rev-vdW-DF2 run on bare Cu(111), ordered monolayer of the thiol C4H10S (R-SH → RS* + ½ H2, R = butyl), 4.55 molecules per nm², 1 per cell (remark: not checked against measurements) finished: work function Φ of the uncoated substrate = 5.06 eV
CCSD(T)//ωB97X-D3(BJ) run on gas-phase dissociative ionization e⁻ + MoMeF5 → MoF5⁺ + CH3 + 2 e⁻ (remark: not checked against measurements; some of this molecule's thresholds have a large triples correction) finished: 0 K thermochemical threshold energy = 11.19 eV
harmonic transition-state theory on optB88-vdW//rev-vdW-DF2 run on reaction Rh(hfac)(CO)2* + O* → Rh(hfac)(CO)* + CO2* on Rh(211), hfac: hexafluoroacetylacetonate (remark: the same calculation in rev-vdW-DF2 missed its lab check on barriers; the saddle is only one stage's, and another may be higher; DFT didn't follow the whole path) finished: log₁₀(k1/s⁻¹), forward step, per site with θ = 1 for each adsorbed reactant, T = 200 °C = -3.3, log₁₀(k1/s⁻¹), forward step, per site with θ = 1 for each adsorbed reactant, T = 300 °C = -0.6, log₁₀(k1/s⁻¹), forward step, per site with θ = 1 for each adsorbed reactant, T = 400 °C = 1.3, log10(k_rev/s⁻¹) at 300 °C, per site at unit coverages = 2.4
PBEsol run on Mo [Im-3m], randomly placed interstitial O atoms, 6.0 per 100 lattice sites (remark: not fully relaxed) finished: minimum interatomic distance r_min for O-O pairs = 2.33 Å, shortest O–Mo distance = 1.94 Å, minimum interatomic distance r_min for Mo-Mo pairs = 2.36 Å
CCSD(T)//ωB97X-D3(BJ) run on gas-phase dissociative ionization e⁻ + ZrCl3(SMe) → ZrCl3 + SMe⁺ + 2 e⁻ (remark: not checked against measurements) finished: 0 K thermochemical threshold energy = 12.82 eV
r²SCAN run on corundum (Al2O3), Cu_i defect (remark: the spin is unsure; a lower state may be missing) finished: unpaired electron number in the q = +3 state = 2, unpaired electron number in the q = +2 state = 1, unpaired electron number in the q = +1 state = 0.0, unpaired electron number in the q = 0 state = 1, unpaired electron number in the q = -1 state = 0.0
r2SCAN-D4//ωB97X-D3(BJ) run on an intermediate of the gas-phase oxidative addition Rh(C2H4)Cp + H2 → RhH2(C2H4)Cp, singlet, with both the old and the new bonds (remark: not checked against measurements) finished: H(298 K) − ΣH(free reactants, 298 K) = -112.4 kJ mol⁻¹
PBEsol run on non-polar orthorhombic (Pbcn) Hf0.25Zr0.75O2 with Ce on 3.12% of the cation sites, stress-free, one quasi-random Zr24Hf7CeO64 cell (remark: not checked against measurements) finished: energy relative to the polar o-phase (Pca2_1) = 95.7 meV per formula unit